First-principles data

With optB88-vdW on rev-vdW-DF2 geometries, we obtain for an ordered monolayer of the sulfonic acid C6H6O3S (R-SO3H → RSO3* + ½ H2, R = phenyl) on pristine TiN(100) (packing density 3.2 molecules/nm², 2 per supercell) (remark: this kind of calculation missed its lab check; such changes were mostly too negative; noisy by about 0.05 eV) a change in work function on coating of 0.53 eV.
With r²SCAN ΔSCF on HSE06 geometries, we obtain for a Si atom (bonded to 1 N at 1.75 Å, 1 S at 2.16 Å and 2 Si at 2.34 to 2.36 Å; bonded to the added S; 1.2 Å into the Si from the interface) at a regular Si-Si bond with added S (charge 0; 0.9 Å into the Si from the interface) in a stack of nitrided SiO2 film on the Si(001) substrate (remark: atoms' shifts narrowly missed their lab check; one small model of the interface; the frozen core made Si's shifts 12% too large in test molecules) a core-level Si 2p binding-energy shift (relative to the same atom without the defect) of 0.39 eV.
With DD-PBE0 on HSE06 geometries, we obtain for a complex of a Zr dopant on a Hf site and a Sc dopant on a Hf site in ferroelectric orthorhombic HfO2 (charge 0, spin 1/2, about C1 symmetry, nucleus: Zr with 7 O at 2.02 to 2.29 Å, part of the defect, 3.73 Å from the atom with the most spin) (remark: the electron may be partly the host's own) a quadrupole coupling eQVzz/h of ⁹¹Zr of 20.8 MHz and a net spin on the atom (in its Voronoi cell) of -0.001 electrons.
With RPBE on r²SCAN geometries, we obtain for the recoil ejection of SiF from the surface of α-cristobalite SiO2(101) with 4.9 F per nm² (kick 25° from the outward normal at a random open azimuth to the group SiF as a whole, which has 3 Si-O bonds to the surface and whose Si lies 1.45 Å below the highest atom, 1.63 nm² cell at 0 K) (remark: not checked against measurements) a frozen-atom removal energy (to take neutral SiF far away with every atom frozen) of 14.74 eV.
Calculations on gaseous Co(EtCp)(OH) (name: (ethylcyclopentadienyl)(hydroxo)cobalt) with ωB97X-D3(BJ) yield a zero-point energy of 4.184 eV.
Calculations on the band of the Mo-F stretch of F bonded to Mo and Ru (mixed with the skeletal bend at Mo bonded to five F and three Ru; skeletal bend at Ru bonded to F and 9 Ru; the lower in wavenumber of 2 such; one mode per cell) at the reacting site after the step MoF6 → MoF5* + F* on clean Ru(0001) (supercell cross-section 1.0 nm²) with GGA-PBEsol (remark: the product may have lower forms) yield a mean length of the stretching bonds of 2.105 Å.
With r²SCAN+rVV10, we obtain for the etch step *AlCl + HCl(g) → *AlCl-Cl + H (on 1 Cl) (HCl splitting its H-Cl bond; once the site has reacted with 1 HCl) on amorphous Al2O3 (bare surface) (initial-state d(Al–O) = 1.71, 1.79, 1.82 Å, d(Al–Cl) = 2.11 Å, 1.11 nm² surface cell) (remark: not checked against measurements; one patch of a glass that a learned potential made) an adsorption energy before reaction (negative if bound) of -0.57 eV.
Calculations on C on B's site next to a vacancy of B in BN (space group F-43m) (charge +1, spin 3/2, about Cs symmetry, nucleus: B with 4 N at 1.53 to 1.57 Å, 3.08 Å from the atom with the most spin, mean of 2 alike) with PBEsol on HSE06 geometries yield an isotropic ¹¹B hyperfine coupling a of -4.41 MHz, an axial ¹¹B hyperfine coupling b (A∥ = a + 2b) of 0.92 MHz and a net spin on the atom (in its Voronoi cell) of 0.001 electrons.
Calculations on cleavage on the (001) plane of tetragonal Bi2O2Se (space group I4/mmm, No. 139) (anti-ThCr2Si2-type structure, a cut that shares one atomic plane's atoms between the two sides, with O outermost on both sides) with PBEsol on rescaled r²SCAN geometries (remark: not checked against measurements; the clean faces are a reconstruction, which may need heat to form; may depend on the slab's thickness) yield a relaxed work of separation (both faces together, in the 1×1 cell) of 2.45 J/m².
Calculations on an In atom (bonded to 6 O; 3.46 Å from the defect) at an O vacancy holding one H (charge +1; as H on metal; the missing O was bonded to 4 In; nearest metals In at 2.0 Å, In at 2.3 Å, In at 2.5 Å, In at 2.9 Å and Zn at 3.4 Å) in In-Zn-O in the amorphous phase (In:Zn at. ratio 5:1) with r2SCAN meta-GGA (remark: not checked against measurements; a learned potential made the glass; without the cell's charged background, about 0.2 eV higher per unit of positive charge; with the core hole its sign may differ) yield an initial-state In 1s binding-energy shift (relative to its element's mean in the defect-free film) of 0.17 eV and an initial-state In 1s binding-energy shift (relative to the same atom without the defect) of -0.04 eV.
With RPBE//rev-vdW-DF2, we obtain for Si2H6/IrSi(011) (b < a < c setting, Si-terminated) with 8.9 Cl/nm² preadsorbed (cell cross-section 1.57 nm^2) (remark: the same calculation in rev-vdW-DF2 missed its lab check on clean surfaces; an adsorbed state may be short-lived; it may split as it lands; it binds differently on the clean surface) a change in adsorption energy from the clean surface (positive if weaker) of -0.13 eV.
With B2GP-PLYP-D3(BJ)//ωB97X-D3(BJ), we obtain for the gas-phase dissociation V(NtBu)Cl3 → V(NtBu)Cl2 + Cl (remark: not checked against measurements; the double hybrid and the other functionals disagree; spin-contaminated) a bond dissociation energy at 0 K of 4.82 eV.
Calculations on an In atom (bonded to 6 O; to 5 O without the defect; 3.60 Å from the defect) at interstitial H (charge -1; as H on metal; nearest metals Ga at 1.7 Å, In at 2.2 Å, In at 2.8 Å, Ga at 2.9 Å and Ga at 3.1 Å) in In-Ga-O in the amorphous phase (In:Ga at. ratio 2:1) with HSE06 on r²SCAN geometries (remark: such values missed their lab check, which had only other elements; a learned potential made the glass; the structure isn't a minimum in HSE06; usually not the lowest form at this charge) yield a quadrupole coupling C_Q of ¹¹⁵In of -182 MHz.
With RPBE//rev-vdW-DF2, we obtain for the conversion of adsorbed CHC(O)CHC(CH)O and adsorbed oxygen into adsorbed CHC(O)CC(CH)O and adsorbed OH on Ir(100) an activation barrier from the separately adsorbed reactants of 1.67 eV.
Calculations on the antipolar Pbca phase of HfO2 with Y substituted on 6.25% of the cation sites and 1.56% of the O sites vacant for charge compensation (εxx = εyy = -3% referred to the polar phase's (111) plane, this phase's own lowest-energy orientation, one SQS realization, Hf30Y2O63) with r²SCAN+rVV10 yield a mean Bader charge of Y of 2.24 e, a mean Bader charge of Hf of 2.72 e and a mean Bader charge of O of -1.36 e.
With rev-vdW-DF2, we obtain for the reaction CHCHN* → C2H2* + N* on Al-terminated NiAl(100) (remark: not checked against measurements) a reaction energy (each species adsorbed separately) of -0.23 eV.
Calculations on a Mn dopant on a Ga site in α-Ga2O3 (space group R-3c, No. 167) (defect conc. 1E20/cm3, q = +1, 3 unpaired e⁻, excl. free-carrier scattering) with PBEsol (partly with r²SCAN force constants) + T-matrix and Boltzmann transport (remark: the same calculation in r2SCAN missed its lab check on dopants that give free carriers; the defect's scattering is probably a little low; leaves out scattering by the defect's spin or reorientation) yield a lattice thermal conductivity at 300 K (perpendicular to c) of 14.5 W/(m K) and a lattice thermal conductivity at 300 K (along c) of 15.1 W/(m K).
With r²SCAN+rVV10//rev-vdW-DF2, we obtain for CH3OH* → CH3* + OH* on CH2CHCH2/Rh(111) (CH2CHCH2 precoverage = 3.0 nm⁻²) (cell cross-section 1.01 nm^2) (remark: the same calculation in rev-vdW-DF2 missed its lab check on clean surfaces' barriers; a lower path, on which other bonds change too, may exist; the slab's lower magnetic state isn't used; it binds differently on the clean surface) an energy of the transition state less that on the clean surface, both relative to the gas of 0.30 eV.
With r2SCAN meta-GGA, we obtain for interstitial F in cubic PtAl2 (space group Fm-3m, No. 225) (1 bar F2 atmosphere, in the absence of compound formation) (remark: not checked against measurements; the lowest interstitial has a host atom off its site, which may take a high barrier to reach; in the undisturbed crystal it would dissolve less, bind to vacancies more strongly and perhaps move faster; beyond the dilute limit, so only a formal value) a log10 of the solubility in F atoms per host atom (100 °C) of 29.1, a log10 of the solubility in F atoms per host atom (400 °C) of 14.8 and a log10 of the solubility in F atoms per host atom (800 °C) of 8.2.
Calculations on a complex of a B dopant on a Si site and an Al dopant on a Si site in 4H-SiC (space group P6_3mc, No. 186) (ground-state configuration in each charge state) with HSE06 hybrid DFT (remark: the pair may not be bound; not checked against measurements) yield a change in formation energy at a hydrostatic volume change of -1.5% (charge -2, Fermi level at the valence band top) of -52 meV, a change in formation energy at a hydrostatic volume change of +1.5% (charge -2, Fermi level at the valence band top) of 45 meV, a change in formation energy at -2% biaxial strain in the (001) plane (charge -2, Fermi level at the valence band top) of -303 meV, a change in formation energy at +2% biaxial strain in the (001) plane (charge -2, Fermi level at the valence band top) of -98 meV, a change in formation energy at -1% strain under uniaxial stress along [100] in the most favourable orientation (charge -2, Fermi level at the valence band top) of -166 meV and a change in formation energy at +1% strain under uniaxial stress along [100] in the most favourable orientation (charge -2, Fermi level at the valence band top) of -58 meV.
With LAK on r²SCAN geometries, we obtain for an In atom (bonded to 6 O; 3.66 Å from the defect) at an O vacancy with one H 3.3 Å away (charge -1; as H on metal; the missing O was bonded to 3 In; the metals nearest to the vacant site are In at 1.4 Å, In at 1.9 Å, In at 2.3 Å, In at 3.1 Å and In at 3.8 Å) in non-crystalline In2O3 (remark: such values missed their lab check, which had only other elements; a learned potential made the glass; metals trap two of the electrons, and in HSE06 such forms are almost never as stable as charge +1; the sign means little, as η is near 1) a quadrupole coupling C_Q of ¹¹⁵In of 117 MHz.
With GGA-PBEsol, we obtain for polar orthorhombic (Pca21) HfO2 with Ti on 6.25% of the cation sites (clamped to the polar phase's (001) plane at +1% biaxial strain, in its own lowest orientation, one quasi-random Hf30Ti2O64 cell) (remark: not checked against measurements) an energy relative to the polar Pca21 film of -4.6 meV per formula unit.
Calculations on amorphous gallium zinc oxide (2:1 Ga:Zn) with one O replaced by Cl (mean across sites) with HSE06 (relaxed in HSE06) (remark: a learned potential made the glass; not checked against measurements) yield a reaction energy of filling the O vacancy (negative if favourable) (from ½Cl2, charge 0 when empty and +1 when filled, Fermi level at the conduction band minimum) of -1.36 eV and a reaction energy of filling the O vacancy (negative if favourable) (from ½Cl2, charge +2 when empty and +1 when filled, Fermi level at the conduction band minimum) of -2.42 eV.
Calculations on the nearest metal to an H on metal at an O vacancy holding one H (charge +1) in amorphous In-Ga-Zn oxide (In:Ga:Zn = 2:1:3) with LAK on r²SCAN geometries (remark: such values missed their lab check; a learned potential made the glass) yield a size of the quadrupole coupling C_Q of ⁷¹Ga (mean over 4 sites where that is Ga) of 17.2 MHz, a size of the quadrupole coupling C_Q of ⁷¹Ga (lowest of 4 sites where that is Ga) of 9.4 MHz, a size of the quadrupole coupling C_Q of ⁷¹Ga (highest of 4 sites where that is Ga) of 27.7 MHz and a scatter (1σ) of the size of the quadrupole coupling C_Q of ⁷¹Ga (over 4 sites where that is Ga) of 7.8 MHz.
With r2SCAN meta-GGA, we obtain for an Al atom (bonded to 1 O at 1.86 Å and 7 Ti at 2.79 to 3.07 Å; bonded to the added O; in the electrode's outer plane) at interstitial O (1.9 Å into the monoclinic HfO2(001) from the electrode's outer plane) in a stack of Ti3AlC–monoclinic HfO2–Ti3AlC junction with all three layers (001)-oriented (remark: one small model of the interface; the stack's own moments are left out) a Bader charge of Al (ground state) of -0.20 e.
With HSE06 hybrid DFT, we obtain for an O vacancy with added H near the interface of amorphous HfO2 on amorphous Al2O3 (0.9 Å into the amorphous HfO2 from interface 1) (remark: one site in one model; the passivant doesn't stay bonded at the defect; this method missed its lab check) an isotropic Hf-177 hyperfine coupling of the atom with the most spin (charge state +2) of 495.1 MHz.
With LAK on r²SCAN geometries, we obtain for an O atom (bonded to 4 In at 2.17 to 2.27 Å) in In-Ga-Zn oxide (amorphous, 3:1:1 metal atomic ratio) (quenched sample no. 6, free of defects) (remark: such values missed their lab check; a learned potential made the glass) a quadrupole coupling C_Q of ¹⁷O of -2.20 MHz.
With r²SCAN+rVV10, we obtain for (Mg, Nb) co-doped monoclinic HfO2 (P21/c) with 3.12% Mg and 6.25% Nb on the cation sites (fully relaxed, single Hf29Nb2MgO64 SQS) a density of 9.775 g/cm³ and an effective polar phonon frequency of 341 cm-1.
With RPBE on rescaled r²SCAN geometries, we obtain for B trapped at a vacancy of Si in orthorhombic ZrSi2 (space group Cmcm, No. 63) (lowest in energy of the symmetry-distinct Si sites, B–Si coordination number 2) (remark: not checked against measurements) a binding energy of interstitial B to the vacancy (positive if they attract, without zero-point energy) of 2.89 eV and a binding energy of interstitial B to the vacancy (positive if they attract, with zero-point energy from r2SCAN) of 2.89 eV.
With HSE06 ΔSCF, we obtain for a Ge atom (bonded to 2 Si at 2.38 to 2.39 Å and 2 Ge at 2.42 to 2.44 Å; 3.8 Å from the defect's centre; 2.1 Å into the Si0.5Ge0.5 from the interface) at a Ge vacancy (charge 0; 4.9 Å into the Si0.5Ge0.5 from the interface) in a stack of coherently strained Si0.5Ge0.5 on (001) silicon (remark: atoms' shifts narrowly missed their lab check; one small model of the interface) a core-level Ge 2p binding-energy shift (relative to the mean line inside the Si0.5Ge0.5 without the defect) of -0.08 eV.
With r²SCAN on HSE06 geometries, we obtain for interstitial Mo in GaN (charge +2, spin 1, about Cs symmetry, nucleus: Ga with 4 N at 1.93 to 1.96 Å, 3.88 Å from the atom with the most spin) (remark: the isotropic part lacks core polarization; in a test radical the isotropic part was over 25% off the all-electron value) an isotropic ⁶⁹Ga hyperfine coupling a of 36.1 MHz and an axial ⁶⁹Ga hyperfine coupling b (A∥ = a + 2b) of 2.34 MHz.
Calculations on Sb on La's site in hexagonal La2O3 (space group P-3m1) (net spin 0 μB at charge +2 and 1 μB at charge +1, in a metastable form at charge +2) with HSE06 hybrid DFT (remark: one charge is never the lowest (negative U); from an extrapolated curve; such barriers missed their lab check, and real ones can be far lower) yield a classical capture barrier from the configuration-coordinate curves (electron capture at charge +2) of 0.42 eV.